Computed values

gas-phase dissociative ionization e⁻ + FeCp(CO) → FeCp + CO⁺ + 2 e⁻; B2GP-PLYP-D3(BJ)//ωB97X-D3(BJ) (remark: not checked against measurements; spin-contaminated; a ground state's spin is unsure); thermochemical threshold energy at 0 K 15.52 eV
hydrogen interstitial (H_i) in a-In-Ga-Zn-O with In:Ga:Zn = 3:2:1, averaged over sites; HSE06 (remark: a learned potential made the glass; not checked against measurements; the RPA puts such levels lower in energy); transition level below conduction band (+1/-1, counting only the hydride at -1) -1.02 eV
elementary step C2H5* + * → C2H4* + H* on TaSi2(10-12) with Si termination; harmonic transition-state theory on optB88-vdW//rev-vdW-DF2 (remark: the same calculation in rev-vdW-DF2 missed its lab check on barriers); log10 of the forward rate constant in s⁻¹ (200 °C) 1.2; log10 of the forward rate constant in s⁻¹ (300 °C) 3.2; log10 of the forward rate constant in s⁻¹ (400 °C) 4.6; log10 of the backward rate constant in s⁻¹ (300 °C, per site at unit coverages) 6.1
tetragonal (P42/nmc) Hf0.5Zr0.5O2 with Ce on 6.25% of the cation sites, clamped to the polar phase's (001) plane at -3% biaxial strain, in its own lowest orientation, one quasi-random Hf15Zr15Ce2O64 cell; r2SCAN+rVV10; mean Bader charge of Ce 2.41 e; mean Bader charge of Hf 2.73 e; mean Bader charge of Zr 2.69 e; mean Bader charge of O -1.35 e
CH3N(C)CH adsorbed on Co(0001); rev-vdW-DF2 (remark: this method missed its lab check); formation energy (against CH4(g), NH3(g) and H2(g)) 3.90 eV
bare NiAl(110), C atom (bonded to O and Co, and to Ni of the surface; one of 2 alike) of intact adsorbed CoCp(CO)2, coverage 1.08 per nm²; r2SCAN on r2SCAN+rVV10 geometries; Bader charge of C (ground state) 0.73 e; Bader charge of C (with the core hole, counting its charge) 0.04 e; adsorbate's gain of Bader electrons with the core hole (which overstates the charge transfer) 1.05
Pd interstitial inside the layer of free-standing monolayer 2H-MoS2; HSE06 (remark: the same atoms are lower as another defect; such sites, shapes and spins missed their lab check); net spin moment (charge 0) 2 μB; distance from the Pd atom to its nearest neighbour, S (charge 0) 2.26 Å; Bader charge of the Pd atom (charge 0) 0.03 e; net spin moment (charge -1) 1 μB; distance from the Pd atom to its nearest neighbour, S (charge -1) 2.25 Å; Bader charge of the Pd atom (charge -1) -0.01 e
elementary step CH3OH* + F* → CH3O* + HF* on Mo(110); harmonic transition-state theory on r2SCAN+rVV10//rev-vdW-DF2 (remark: the same calculation in rev-vdW-DF2 missed its lab check on barriers); log10 of the backward rate constant in s⁻¹ (300 °C, per site at unit coverages) 9.8
α-Al2O3, Zn on the Al site, charge 0, spin 1/2, about C1 symmetry, nucleus: Al with 6 O at 1.85 to 1.96 Å, 1.89 Å from the atom with the most spin; r2SCAN on HSE06 geometries (remark: the isotropic part lacks core polarization); isotropic ²⁷Al hyperfine coupling a -9.49 MHz; axial ²⁷Al hyperfine coupling b (A∥ = a + 2b) 0.33 MHz
bare WC(0001), ending in W, reaction Ru(EtCp)2 → C14H17Ru* + H* (by C-H scission; Ru(EtCp)2 = bis(ethylcyclopentadienyl)ruthenium) at a full inhibitor layer of aniline (bound by aniline → C6H6N* + ½ H2; 3.4 per nm²), cell footprint 0.88 nm², gas pressure set to 10 Pa; transition-state theory on optB88-vdW//r2SCAN+rVV10 (remark: not checked against measurements; an unconfirmed saddle; crowded by its periodic images; other bonds change too; with estimated vibrations); Arrhenius activation energy of the reaction from the adsorbed state (250 °C) 1.47 eV; log10 of the rate constant of the reaction from the adsorbed state in s⁻¹ (250 °C) -0.8
amorphous InGaZnO4, Zn atom (bonded to 5 O; to 6 O without the defect; 2.58 Å from the defect) at an O vacancy (charge 0; the missing O was bonded to 1 In, 1 Ga and 2 Zn; nearest metals Ga at 1.5 Å, Zn at 1.7 Å, In at 2.3 Å, Zn at 2.6 Å and Zn at 3.3 Å); r2SCAN (remark: such values missed their lab check; a learned potential made the glass); quadrupole coupling C_Q of ⁶⁷Zn 22.9 MHz; field-gradient asymmetry η 0.37
bare TiN(100), C atom (bonded to H and 2 C, and to Ti of the surface) of intact adsorbed (benzene)(1,3-cyclohexadiene)ruthenium, coverage 0.86 per nm²; r2SCAN ΔSCF on r2SCAN+rVV10 geometries (remark: its lab check passed, but had no case like this; partly dissociated, with a bond stretched by over 18%); core-level C 1s binding energy (from the Fermi level, calibrated to one measured line) 284.52 eV
C guest atom in an interstitial hole of the asymmetric 86° (8 -9 1 5)/(4 -3 -1 -15) grain boundary of A3 (hcp) Ru, site ranked 3 of 84 by stability with a machine-learned interatomic potential (1 = most stable), 0.97 solute atoms/nm²; r2SCAN (remark: not checked against measurements); segregation energy from its most stable site in bulk Ru (negative if bound) -1.37 eV
Cu3Sn [No. 194]; r2SCAN with spin–orbit coupling (remark: not checked against measurements); product ρλ of resistivity and mean free path (constant mean free path, along a) 10.0 ×10⁻¹⁶ Ω m²; product ρλ of resistivity and mean free path (constant mean free path, along c) 9.88 ×10⁻¹⁶ Ω m²; product ρλ of resistivity and mean free path (constant mean free path, averaged over directions) 9.96 ×10⁻¹⁶ Ω m²
first transition state in the aqueous cleavage of the Si-O bond of Si(OH)F2-OSi(OH)3 (a cluster model of SiO2) by acid hydrolysis with H3O⁺, 3 further explicit waters, etchant at 1 mol/L, associative path; at this point: Si-O forms; ωB97M-V/SMD//B3LYP-D4; Si-O Wiberg bond order (bond to the leaving group) 0.74; intrinsic atomic orbital charge on the central Si 2.06 e; intrinsic atomic orbital charge on the leaving O -1.01 e; Si-O Wiberg bond order (forming bond) 0.12
a-In–Ga–Zn–O with cation ratio In:Ga:Zn = 2:3:1, O atom (bonded to 1 In, 1 Ga and 1 Zn; 2.84 Å from the defect) at interstitial H (charge -1; as H on metal; nearest metals Zn at 1.6 Å, Ga at 1.9 Å, Zn at 2.3 Å, Ga at 2.8 Å and Ga at 3.0 Å); r2SCAN (remark: not checked against measurements; a learned potential made the glass; usually not the lowest form at this charge; without the cell's charged background, about 0.2 eV higher per unit of positive charge; with the core hole its sign may differ); initial-state O 1s binding-energy shift (relative to its element's mean in the defect-free film) -0.22 eV; initial-state O 1s binding-energy shift (relative to the same atom without the defect) -0.28 eV
In3AlAs4 [P-43m], O on As's site, an ordered alloy; r2SCAN+rVV10; Bader charge of the O atom (defect charge +1) -1.47 e; Bader charge of the O atom (defect charge -1) -1.52 e
[Ru(H2O)6]³⁺(aq) + C3H10N2(aq) ⇌ [Ru(C3H10N2)(H2O)4]³⁺(aq) + 2 H2O, ligand, in any protonation state: 1,3-diaminopropane; PBE0-D3(BJ)/SMD//B3LYP-D4 with no outer waters (remark: the same calculation in ωB97M-V/SMD missed its lab check; the method's mean absolute error on like measurements is 8.8 log units); log10 of the binding constant at 25 °C 31.0
dehydrated amorphous SiO2 surface exposing strained silicon atoms and bearing 1.4 free OH groups per square nanometer, surface Si atom (bonded to 3 O, and to 2 O of the adsorbate; 1.4 Å below the adsorbate-free surface's top heavy atom) beside reacted acetylacetone (enol) (split into C5H7O2 (on Si) and H (on O)), adsorbate coverage of 0.69 per nm²; PBEsol ΔSCF on r2SCAN+rVV10 geometries (remark: its lab check passed, but had no case like this; one small patch, and a learned potential made the glass; the surface is metastable, as it has a lower form; other products may be lower); core-level Si 2p3/2 binding energy (from the vacuum level of the adsorbate-free surface, calibrated to one measured line) 109.08 eV; core-level Si 2p3/2 binding-energy shift (relative to the substrate's own line) 0.50 eV
AlN:Nd (8.33 cat%), layered hexagonal structure with the layers fixed flat, σ = 0, single SQS configuration, Al44Nd4N48; LDA (remark: the same calculation in HSE06 missed its lab check; 4f levels left out); theoretical band gap (counting any defect levels) 2.39 eV
wurtzite AlN co-doped with Mg (12.5% of cation sites) and Mo (4.17% of cation sites), zero pressure, one Al40Mg6Mo2N48 SQS, single-domain state; PBEsol (remark: not checked against measurements); elastic constant C11 329 GPa; elastic constant C12 131 GPa; elastic constant C13 108 GPa; elastic constant C33 267 GPa; elastic constant C44 98 GPa
aqueous conversion of [Ru(C6H5O3)(H2O)4]²⁺ (octahedral, doublet, ligand bound by 1 carbonyl O and 1 phenolic O) to [Ru(C6H6O3)(OH)(H2O)4]²⁺ (octahedral, doublet, ligand bound by 1 phenolic O, protonated at carbonyl O), balanced by liquid water; ligand, in any protonation state: maltolate; LC-ωPBE-D3(BJ)/SMD//B3LYP-D4 with no outer waters (remark: not checked against measurements); standard Gibbs energy change at 25 °C 34.6 kJ/mol
(111) surface of silicon with one Br atop every top-layer Si atom, etch step (*Si)2SiBr2 → the surface without it + SiBr2(g) (SiBr2 leaving; once the site has reacted with 1 HBr), 1.15 nm² surface cell; transition-state theory on r2SCAN+rVV10 (remark: this method missed its lab check on barriers; includes the strain of a crowded layer; other bonds change too); log10 of the rate constant of crossing the barrier in s⁻¹ (25 °C) -1.5; log10 of the rate constant of crossing the barrier in s⁻¹ (250 °C) 5.1; log10 of the rate constant of crossing the barrier in s⁻¹ (600 °C) 8.6
amorphous In-Zn oxide (In:Zn = 5:1), O atom (bonded to 4 In; 2.89 Å from the defect) at interstitial H (charge +1; as a hydroxyl; nearest metals In at 2.4 Å, In at 2.5 Å, In at 2.6 Å, In at 2.8 Å and In at 3.3 Å); r2SCAN (remark: not checked against measurements; a learned potential made the glass; without the cell's charged background, about 0.2 eV higher per unit of positive charge; with the core hole its sign may differ); initial-state O 1s binding-energy shift (relative to its element's mean in the defect-free film) 0.57 eV; initial-state O 1s binding-energy shift (relative to the same atom without the defect) -0.06 eV